{"formula": "N4RuTiV2", "sg": "P-3m1", "xc": "r2SCAN+SOC", "volume [Å³/atom]": 9.1}